Ca₂Pd₄AgSb₃ (space group P4̄m2, No. 115) by r²SCAN => occupation n_5p per Sb atom 3.8, DOS-weighted average of E − E_F over occupied Sb 5p states -3.33 eV